{"compound": "Pd3Pt2AuIn6", "space_group": "Immm", "method": "DFT-LDA", "remark": "doubtful: it includes the strain energy of another functional's geometry", "mixing energy relative to PdPtIn2 and PdAuIn2 in the Fm-3m structure [meV per atom]": -2.824}